Computed values

crystal; symmetry; functional; E_form [eV atom⁻¹]
Cu2Sc6S7; No. 148; PBE; -1.5